Task: estimate the HSE06 hybrid DFT result for a (110) slab of Ag6ZnSn2 (#71) (8.5 Å film).
Answer: computed band gap 0.0 eV

Q: What does HSEsol give for RhPt2Zn (#139)?
A: The computed band gap is 0.0 eV.